Zr3HfTi2Ge2P in Amm2
functional: LDA
remark: doubtful: it includes the strain energy of another functional's geometry
ΔH_mix relative to Zr₃Ti₃Ge₂P (P-62m) and Zr₃Hf₃Ge₂P (P-62m): 7.675 meV atom⁻¹